Simulation summary

| formula | space group | theory | number of electrons in occupied 4d states per Pd atom | Pd 4d-band center vs. VBM (occupied states) [eV] | number of electrons in occupied 3p states per Si atom | Si 3p-band center vs. VBM (occupied states) [eV] | number of electrons in occupied 3p states per S atom | S 3p-band center vs. VBM (occupied states) [eV] |
|---|---|---|---|---|---|---|---|---|
| PdSSi | Pca21 | r²SCAN | 9.0 | -3.73 | 2.4 | -3.68 | 4.6 | -3.58 |